compound  space group  functional  remark  E_onset (direct absorption, α = 1/μm) [eV]  calculated blueshift of the absorption onset from the bandgap [eV]  E_onset (direct absorption, α = 10/μm) [eV]  linear absorption coefficient (direct transitions, 589 nm) [per μm]  theoretical maximum power conversion efficiency of a 0.5 μm thick solar cell from direct absorption [%]
CaZn(SO4)2  P-3  r2SCAN shifted to the HSE06 gap  -  7.94  0.67  8.62  0.00  0.0
CrXeF6  P2_1/c  r2SCAN+U+rVV10 shifted to the HSE06 gap  -  4.22  0.77  5.33  0.00  0.2
K2Ca3Si3O10  C2/c  r2SCAN shifted to the HSE06 gap  -  7.20  0.51  7.97  0.00  0.0
C12H18Cl2N2PdS  P-1  r2SCAN+rVV10 shifted to the HSE06 gap  -  3.63  0.11  3.67  0.00  0.8
Cm(BF4)3  P6_3/m  r2SCAN shifted to the HSE06 gap  -  8.67  0.70  8.79  0.00  0.0
C14H15NO5S  Cc  r2SCAN+rVV10 shifted to the HSE06 gap  -  3.64  0.00  3.66  0.00  0.7
NaIn(SeO3)2  Pnma  r2SCAN shifted to the HSE06 gap  -  5.36  0.39  5.75  0.00  0.0
C8H15ClFNO4  P-1  r2SCAN+rVV10 shifted to the HSE06 gap  -  6.27  0.02  7.45  0.00  0.0
RbMoF4  P2_1/c  r2SCAN+U shifted to the HSE06 gap  -  4.74  1.07  7.54  0.00  0.0
K3Hg2SbO6  C2/m  r2SCAN shifted to the HSE06 gap  -  3.13  0.39  4.51  0.00  2.5
K2SO3  P-3m1  r2SCAN shifted to the HSE06 gap  -  6.56  0.19  6.59  0.00  0.0
AgTeF5  Pnma  r2SCAN+rVV10 shifted to the HSE06 gap  -  5.72  0.37  6.68  0.00  0.0
CsPb3Br7  C2/m  r2SCAN+rVV10 shifted to the HSE06 gap  -  3.42  0.11  3.73  0.00  1.6
Cs2TlSb2Cl9  P-3m1  r2SCAN+rVV10 shifted to the HSE06 gap  -  3.00  0.09  3.21  0.00  4.4
Ac2O2(CN2)  P-3m1  r2SCAN shifted to the HSE06 gap  -  5.38  0.79  5.68  0.00  0.0
K2Ac2NpS6  C2/m  r2SCAN+rVV10 shifted to the HSE06 gap  -  2.90  0.10  4.01  0.00  4.0
CsLaCo2Br8  R-3  r2SCAN+U+rVV10 shifted to the HSE06 gap  -  3.94  0.23  4.68  0.00  0.1
InSnICl2  P1  r2SCAN+rVV10 shifted to the HSE06 gap  -  2.85  0.21  3.11  0.00  5.8
Sr3Pb(CO3)4  R32  r2SCAN shifted to the HSE06 gap  -  5.77  0.12  5.77  0.00  0.0
CaMg14FeO16  P4/mmm  r2SCAN+U shifted to the HSE06 gap  -  4.97  1.29  5.59  0.00  0.0
YO(NO3)  Pcca  r2SCAN+rVV10 shifted to the HSE06 gap  -  4.59  0.05  4.99  0.00  0.0
K6IBr3Cl2  C2/m  r2SCAN+rVV10 shifted to the HSE06 gap  -  5.54  0.15  6.53  0.00  0.0
NaH3Se2O6  P2_1/c  r2SCAN shifted to the HSE06 gap  -  5.83  0.08  6.15  0.00  0.0
BaGePoO6  P-6c2  r2SCAN shifted to the HSE06 gap  -  3.47  0.47  3.75  0.00  1.5
C12H15ClN2O2S  P-1  r2SCAN+rVV10 shifted to the HSE06 gap  -  4.84  0.14  5.02  0.00  0.0
C5H5F3N2O3  P21/c  r2SCAN+rVV10 shifted to the HSE06 gap  -  4.55  0.02  4.60  0.00  0.0
Bi4Ti3O12  Aea2  r2SCAN shifted to the HSE06 gap + spin-orbit coupling  -  4.11  0.42  4.38  0.00  0.0
PbTh(AsO4)2  C2/m  r2SCAN shifted to the HSE06 gap  -  5.61  0.09  5.75  0.00  0.0
TlZnRhF6  Imma  r2SCAN shifted to the HSE06 gap  -  3.94  0.31  4.27  0.00  0.1
SrDyIO6  P-31c  r2SCAN shifted to the HSE06 gap  4f levels left out  5.08  0.54  5.51  0.00  0.0
KNa2CrBr6  R3  r2SCAN+U+rVV10 shifted to the HSE06 gap  -  3.35  0.06  3.57  0.00  2.0
Li2ZnGeS4  Pc  r2SCAN shifted to the HSE06 gap  -  4.10  0.21  4.33  0.00  0.0